Simulation summary

- non-crystalline Ga2O3, O atom (bonded to 3 Ga; 3.44 Å from the defect) at interstitial H (charge -1; as H on metal; nearest metals Ga at 1.5 Å, Ga at 2.5 Å, Ga at 2.8 Å, Ga at 3.0 Å and Ga at 3.2 Å): LAK on r²SCAN geometries (remark: such values missed their lab check; a learned potential made the glass; usually not the lowest form at this charge; includes a lasting rearrangement of the glass) ¹⁷O NMR quadrupolar coupling parameter C_Q 5.13 MHz
- amorphous Ga-Zn oxide (Ga:Zn = 1:5), O atom (bonded to 4 Zn; 3.13 Å from the defect) at an O vacancy (charge +2; the missing O was bonded to 1 Ga and 3 Zn; nearest metals Zn at 2.3 Å, Zn at 2.4 Å, Zn at 2.5 Å, Ga at 3.1 Å and Zn at 3.4 Å): LAK on r²SCAN geometries (remark: such values missed their lab check; a learned potential made the glass; includes a lasting rearrangement of the glass; the sign means little, as η is near 1) ¹⁷O NMR quadrupolar coupling parameter C_Q 1.38 MHz
- amorphous In-Zn oxide (In:Zn = 1:3), O atom (bonded to 4 Zn; 2.79 Å from the defect) at an O vacancy holding one H (charge +1; as H on metal; the missing O was bonded to 1 In and 3 Zn; nearest metals Zn at 1.8 Å, In at 2.1 Å, Zn at 2.5 Å, Zn at 2.6 Å and Zn at 2.9 Å): HSE06 on r²SCAN geometries (remark: such values missed their lab check; a learned potential made the glass) ¹⁷O NMR quadrupolar coupling parameter C_Q 3.07 MHz
- a-InGaZnO (In:Ga:Zn = 1:4:1), O atom (bonded to 3 Ga at 1.86 to 1.95 Å), undefected host, quenched structure no. 4: DFT (r2SCAN) (remark: such values missed their lab check; a learned potential made the glass) ¹⁷O NMR quadrupolar coupling parameter C_Q 4.20 MHz, EFG asymmetry parameter η 0.45
- a-InGaZnO (In:Ga:Zn = 3:2:1), O atom (bonded to 1 In, 1 Ga and 1 Zn; to 2 In and 2 Zn without the defect; 3.18 Å from the defect) at an O vacancy (charge +2; the missing O was bonded to 1 In and 2 Ga; nearest metals In at 1.9 Å, Ga at 2.2 Å, Ga at 2.7 Å, Ga at 3.4 Å and Ga at 3.5 Å): LAK on r²SCAN geometries (remark: such values missed their lab check; a learned potential made the glass; includes a lasting rearrangement of the glass) ¹⁷O NMR quadrupolar coupling parameter C_Q 4.54 MHz
- amorphous GaZnO_x (Ga/Zn = 1/2), O atom (bonded to 1 Ga and 3 Zn; 3.25 Å from the defect) at an O vacancy (charge +2; the missing O was bonded to 1 Ga and 3 Zn; nearest metals Ga at 1.8 Å, Zn at 2.2 Å, Zn at 2.3 Å, Zn at 2.3 Å and Zn at 3.1 Å): LAK on r²SCAN geometries (remark: such values missed their lab check; a learned potential made the glass) ¹⁷O NMR quadrupolar coupling parameter C_Q 3.00 MHz
- amorphous InZnO_x (In/Zn = 1/1), O atom (neighbours In at 2.07 Å (which has 5 O), In at 2.21 Å (6 O), In at 2.26 Å (6 O), In at 2.51 Å (5 O); 2.67 Å from the defect) at an O vacancy (charge 0; the missing O was bonded to 4 In; nearest metals In at 1.4 Å, In at 2.0 Å, In at 2.4 Å, In at 2.5 Å and Zn at 3.3 Å): HSE06 on r²SCAN geometries (remark: such values missed their lab check; a learned potential made the glass) ¹⁷O NMR quadrupolar coupling parameter C_Q -2.92 MHz, EFG asymmetry parameter η 0.46
- amorphous InZnO_x (In/Zn = 2/1), O atom (bonded to 3 In and 1 Zn at 2.02 to 2.43 Å), undefected host, quenched structure no. 4: HSE06 on r²SCAN geometries (remark: such values missed their lab check; a learned potential made the glass) ¹⁷O NMR quadrupolar coupling parameter C_Q 1.97 MHz
- a-InGaZnO (In:Ga:Zn = 2:3:1), O atom (bonded to 2 In and 1 Ga at 1.90 to 2.10 Å), undefected host, quenched structure no. 4: DFT (r2SCAN) (remark: such values missed their lab check; a learned potential made the glass) ¹⁷O NMR quadrupolar coupling parameter C_Q 6.21 MHz, EFG asymmetry parameter η 0.46
- amorphous InGaO_x (In/Ga = 1/2), O atom (bonded to 1 In and 2 Ga at 1.83 to 2.09 Å) (the lower in coupling of 2 such), undefected host, quenched structure no. 5: DFT (r2SCAN) (remark: such values missed their lab check; a learned potential made the glass; the sign means little, as η is near 1) ¹⁷O NMR quadrupolar coupling parameter C_Q -4.85 MHz, EFG asymmetry parameter η 0.96
- amorphous GaZnO_x (Ga/Zn = 1/1), O atom (bonded to 1 Ga and 3 Zn at 1.85 to 2.11 Å), undefected host, quenched structure no. 5: HSE06 on r²SCAN geometries (remark: such values missed their lab check; a learned potential made the glass) ¹⁷O NMR quadrupolar coupling parameter C_Q 2.71 MHz
- amorphous In-Zn oxide (In:Zn = 5:1), O atom (bonded to 4 In at 2.04 to 2.33 Å), defect-free, quenched sample 7: HSE06 on r²SCAN geometries (remark: such values missed their lab check; a learned potential made the glass) ¹⁷O NMR quadrupolar coupling parameter C_Q 2.92 MHz